| formula | space group | case | method | remark | result |
|---|---|---|---|---|---|
| tantalum vanadium sulfide (Ta3VS10) | #99 | at p = 4 GPa | vdW-DF-cx | - | DOS near EF (about ±0.4 eV) 0.490 states/eV per atom; DOS spin polarization near EF 5.36 % |
| Cr2WMoN4 | P3m1 | P3m1 order with 14% unlike pairs | GGA-PBE | - | DOS near EF (about ±0.4 eV) 0.602 states/eV per atom; energy difference ΔE with respect to the P3m1 arrangement having 9% dissimilar-atom pairs 3.875 meV/atom |
| Pt8In2Te | P4/mmm | -3% biaxial strain in the (001) plane | GGA-PBE | - | DOS near EF (about ±0.4 eV) 0.456 states/eV per atom |
| Sn3C2Ge | P63mc | +1.5% biaxial strain in the (11-20) plane | GGA-PBEsol | - | DOS near EF (about ±0.4 eV) 0.221 states/eV per atom; average of the two in-plane principal stresses (tension taken as positive) 2.238 GPa |
| intermetallic Nb3W3Co6Ag | #8 | +2.25% shear, axes [010] and [001] | GGA-PBEsol | - | DOS near EF (about ±0.4 eV) 1.100 states/eV per atom; energy difference ΔE with respect to the unstrained lattice 2.070 meV/atom; shear stress component 2.218 GPa |
| T2-V5B2Si | - | +2% [110] uniaxial strain | RPBE | - | DOS near EF (about ±0.4 eV) 0.457 states/eV per atom |
| Cr2CN | #166 | ferromagnetic order | r²SCAN | - | DOS near EF (about ±0.4 eV) 0.535 states/eV per atom; DOS spin polarization near EF 75.56 %; largest on-site spin moment 2.525 Bohr magnetons |
| Mo2WZrSe2Te6 | #6 | at p = 8 GPa | rev-vdW-DF2 | - | DOS near EF (about ±0.4 eV) 0.425 states/eV per atom |
| NbSeTe | #156 | (0001) plane strained biaxially by -2.4% | LDA | - | DOS near EF (about ±0.4 eV) 0.782 states/eV per atom |
| CuO (copper(II) oxide) | - | two-dimensional structure | RPBE | - | DOS near EF (about ±0.4 eV) 0.492 states/eV per atom |
| intermetallic LiCu3In2 | #194 | - | PW91 | - | DOS near EF (about ±0.4 eV) 0.373 states/eV per atom |
| NbSeS | P-6m2 | - | rev-vdW-DF2 | doubtful | DOS near EF (about ±0.4 eV) 0.707 states/eV per atom |
| Ti6C5N | #164 | in the unit cell of Zr6C5N | LDA | - | DOS near EF (about ±0.4 eV) 0.253 states/eV per atom |
| Ta4NbVC2N4 | P3m1 | - | BLYP | - | DOS near EF (about ±0.4 eV) 0.421 states/eV per atom |
| Hf5Zr2N7 | C2/m | +2% biaxial strain in the (010) plane, other dimensions held | GGA-PBE | - | DOS near EF (about ±0.4 eV) 0.322 states/eV per atom; energy difference ΔE with respect to the unstrained lattice 16.83 meV/atom; average of the two in-plane principal stresses (tension taken as positive) 11.29 GPa |
| intermetallic Mn2Fe3Ni7 | #69 | - | LDA | - | DOS near EF (about ±0.4 eV) 1.251 states/eV per atom; DOS spin polarization near EF -0.40 %; largest on-site spin moment 2.512 Bohr magnetons |
| cobalt boride (Co4B3) | #15 | - | GGA-PBEsol | - | DOS near EF (about ±0.4 eV) 0.958 states/eV per atom; DOS spin polarization near EF -20.70 %; largest on-site spin moment 0.275 Bohr magnetons |
| Ni2TeCS2 | #4 | (001) plane strained biaxially by -1% | GGA-PBE | - | DOS near EF (about ±0.4 eV) 0.553 states/eV per atom; energy difference ΔE with respect to the unstrained lattice 1.510 meV/atom; average of the two in-plane principal stresses (tension taken as positive) -1.468 GPa |
| alpha-Ti3C2Si | - | (0001) biaxial strain, ε∥ = +2.4%, ε⊥ = 0 | GGA-PBE | - | DOS near EF (about ±0.4 eV) 0.315 states/eV per atom |
| pyrochlore Re2Cd2O7 | - | - | WC | - | DOS near EF (about ±0.4 eV) 0.597 states/eV per atom; largest on-site spin moment 0.008 Bohr magnetons |
| tantalum niobium tungsten oxide (Ta2NbWO8) | #44 | (001) plane strained biaxially by +0.8% | GGA-PBEsol | - | DOS near EF (about ±0.4 eV) 0.397 states/eV per atom; energy difference ΔE with respect to the unstrained lattice 1.874 meV/atom; average of the two in-plane principal stresses (tension taken as positive) 3.349 GPa |
| tantalum molybdenum selenide (TaMoSe4) | #164 | - | rSCAN | - | DOS near EF (about ±0.4 eV) 0.332 states/eV per atom |
| Ni2Ti2GeSi | #31 | - | r²SCAN | doubtful: the average over energy may be far from the value at the Fermi level itself, and can even change the other way | DOS near EF (about ±0.4 eV) 0.449 states/eV per atom |
| tantalum titanium selenide (TaTi3Se8) | #164 | (0001) plane strained biaxially by +3.6% | r²SCAN | - | DOS near EF (about ±0.4 eV) 0.342 states/eV per atom |